- TiAl3 (I4/mmm), dissolved Pd, rich limits set by the pure elements or spontaneous vacancies, ignoring other compounds: RPBE on r2SCAN geometries (remark: the same calculation in r2SCAN missed its lab check; this route is in doubt) equilibrium activation energy Q for diffusion via Al vacancies in the Ti-rich limit, measured from its lowest-energy site 2.72 eV, equilibrium E$_a$ for Al-vacancy-assisted diffusion from the ground-state site, Al-rich 4.29 eV
- H_i defect in amorphous In-Ga-Zn oxide, cation ratio In:Ga:Zn = 5:1:6, 162-atom supercell, sample 7: DFT (r2SCAN) (remark: a learned potential made the glass; not checked against measurements) site-averaged energy over all O sites above the lowest-energy form found, q = +1 0.84 eV, root-mean-square deviation of the site energy from its mean over all O sites, q = +1 0.36 eV
- hydroxylated α-Al$_2$O$_3$(0001) slab carrying 15.3 bridging OH groups per square nanometer of surface, C atom (in C8H11O2Si; bonded to 3 H and O; one of 2 alike) of the adsorbed product of the step O-H* + SiPh(OMe)3 → O-SiPh(OMe)2* + MeOH, adsorbed at an areal density of 0.73/nm²: PBEsol ΔSCF on r2SCAN+rVV10 geometries (remark: its lab check passed, but had no case like this; the product may have lower forms) C 1s BE (vs. E$_{vac}$ of the adsorbate-free surface, one-point calibration to experiment) 291.11 eV
- gas-phase reaction CrO2I2 → CrO2I + I: a collision-limit estimate on ωB97M-V//PBE0-D3(BJ) (remark: not checked against measurements; unsure, as CCSD(T) disagrees) log10(k∞,max/s⁻¹) at 200 °C 2.0, log10(k∞,max/s⁻¹) at 300 °C 4.6, log10(k∞,max/s⁻¹) at 400 °C 6.5
- β-Si3N4(0001) with 6.0 NH2 and 6.0 NH per nm², C atom (bonded to 3 H and O; one of 4 alike) of intact adsorbed Hf(OMe)4, coverage 0.67 per nm²: r2SCAN+rVV10 C-H bond distance 1.10 angstrom, C-O bond distance 1.41 angstrom, height relative to the topmost heavy atom of the surface before adsorption 2.4 angstrom
- intralayer Se interstitial in free-standing monolayer 2H-MoSe$_2$: r2SCAN+rVV10 (remark: the same atoms are lower as another defect; such values missed their lab check) (0/-) acceptor level above the valence band 1.60 eV, (0/-) acceptor level below the conduction band -0.03 eV, ε(0/-1) vs. vacuum -3.98 eV
- fcc Ir(001)/C/fcc Ir(001) junction with 6.8 C atoms per nm², stacking from bottom to top, close-packed rows parallel: DFT (r2SCAN) (remark: this method missed its lab check; an idealized interface) smallest work of separation among the possible fracture planes 4.40 J/m^2
- dissociation of adsorbed Al(CH$_3$)$_2$ClF into adsorbed Al(CH$_3$)$_2$Cl and F on the Al/Ir-terminated IrAl(110) surface: optB88-vdW//rev-vdW-DF2 (remark: the same calculation in rev-vdW-DF2 missed its lab check) barrier height from the adsorbed reactant to the transition state 0.95 eV
- gas-phase dissociative ionization e⁻ + furan → C4H3O (SMILES [c]1ccoc1) + H⁺ + 2 e⁻: PBE0-D3(BJ)//ωB97X-D3(BJ) thermochemical onset at 0 K 18.63 eV
- diamond cubic Si (Fd-3m), interstitial Mg, charge +2, no free-carrier scattering: r2SCAN + T-matrix and Boltzmann transport (remark: this method missed its lab check on dopants that give free carriers) defect concentration for a 10% reduction in lattice thermal conductivity at 300 K 1.9e+19 cm^-3, defect concentration for a 50% reduction in lattice thermal conductivity at 300 K 3.5e+20 cm^-3
- bare monoclinic HfO2(-111), surface Hf atom (bonded to 6 O, and to N of the adsorbate; 0.8 Å below the adsorbate-free surface's top heavy atom; one of 2 alike) beside intact adsorbed Hf(NMe2)4, coverage 0.76 per nm²: HSE06 ΔSCF on r2SCAN+rVV10 geometries (remark: its lab check passed, but had no case like this; its calibration, in a metal, may not carry over; less sure for a transition metal in a compound) Hf 4f7/2 BE (vs. E$_{vac}$ of the adsorbate-free surface, one-point calibration to experiment) 21.32 eV
- gaseous thiophene, S atom (bonded to 2 C), molecule in vacuo: PBEsol ΔSCF on r2SCAN+rVV10 geometries S 2p3/2 binding energy (referenced to the vacuum level, calibrated to one measured line) 169.90 eV, E$_B$(S 2p3/2) − E$_B$(S 2p3/2 of S bonded to 2 H in gas-phase H$_2$S) -0.31 eV